Simulation summary

tetragonal TiSrO3, oxygen–titanium divacancy, charge -1, spin 1/2, on the O site with 4 Sr and 2 Ti at a mean 2.49 Å, about C1 symmetry, nucleus: Sr with 12 O at 2.64 to 3.02 Å, 3.02 Å from the atom with the most spin / r²SCAN on HSE06 geometries (remark: this charge is never the stable one; some of the distortion may be the host's own; the isotropic part lacks core polarization) / isotropic ⁸⁷Sr hyperfine coupling constant 0.91 MHz / ⁸⁷Sr anisotropic hyperfine coupling b (A∥ = a + 2b) -0.21 MHz